Computed values

r²SCAN+rVV10 predicts that Ni ad-cluster of 2 atoms on W(110) (lowest total energy among the structures sampled, no cluster-surface reaction) (remark: this method missed its lab check) has a binding energy per atom against isolated adatoms (positive if bound) of 0.13 eV, an energy to detach one atom as an isolated adatom of 0.25 eV, an energy per atom relative to the bulk metal of 0.00 eV and a binding energy per atom against free atoms (positive if bound) of 4.85 eV.